According to r²SCAN, the (311) surface plane of scandium vanadium cobalt boride ScVCoB₆ (No. 55) (ISPIN = 1) has a surface formation energy of 2.43 J m⁻².
At the r²SCAN level, LiCu (P-6m2) shows a V/N of 12.4 A^3/atom.
According to r²SCAN, MgMn4Be10As10 (C2/m) has a net magnetization of 0.00 Bohr magnetons per atom.
At the r²SCAN level, the magnesium vanadium sulfide MgV₂S₄ (No. 58) shows a bulk modulus B_0 of 68 GPa.
At the r²SCAN level, the radium germanide Ra₂Ge (No. 62) shows a ρ_calc of 6.74 g/cm³, an energy above the lowest-energy combination of other phases of -51 meV per atom, an atomisation energy per atom of 2.74 eV atom⁻¹ and a density of states at the Fermi level of 0.01 per eV per atom.
At the ensemble Monte Carlo (on r²SCAN's valleys corrected by HSE06) level, Mg₃Si₂Te₆ (No. 148) (bands: hse06, direction: fastest, kelvin: 300, field: 100, length: 50) shows a peak electron drift velocity of 1.21 10⁷ cm/s, an electric field to reach 90% of the maximum electron drift velocity of 37 kV/cm, a field strength at which the electron drift velocity v_d peaks of 48 kV/cm, an electron drift velocity reduction from E_peak to 2E_peak of 35 %, a v_drift (electrons, F = 100 kV/cm) of 0.76 10⁷ cm/s and an ensemble-averaged electron energy at a field strength of 100 kV/cm of 0.505 eV.
According to r²SCAN with the gap of HSE06, with independent particles, the palladium gallium sulfide Pd₆Ga₂S₉ (No. 22) has a thin-film extinction coefficient (k) at λ = 193 nm of 1.48 and a n (film, λ = 193 nm) of 1.97.
At the r²SCAN+rVV10 level, TlSbSe₂ (No. 2) shows a net magnetization of 0.00 Bohr magnetons per atom.
According to phonons at Γ and the response to a field (r²SCAN+rVV10), Ge₂SeS (No. 26) (temperature: 600, bands: hse06, carriers: holes, doping: 19) has a total (electronic + ionic) dielectric constant passed to AMSET of 19.4 and an effective polar-mode energy E_po of 28 meV.
At the r²SCAN level, intermetallic CaPtSn (No. 216) shows an avg. imaginary dielectric constant from band-to-band transitions (800–2500 nm) of 24.1, a mean absorption cross section per unit volume of a small sphere in water at wavelengths from 700 to 1350 nm of 6.2 μm² per μm³ and a mean absorption cross section per unit volume of a small sphere in water at wavelengths from 400 to 700 nm of 28.9 μm² per μm³.
According to r²SCAN, Ti8C3N2 (C2/m) has a bulk modulus B_0 of 181 GPa.
At the r²SCAN with independent particles and r²SCAN's gap, where absorption reaches 1 per μm level, Sr₂ZrTi(BO₃)₄ (No. 2) (gap: own, wavelength: 589, thickness: 500) shows an E(α = 1 μm⁻¹) of 3.70 eV.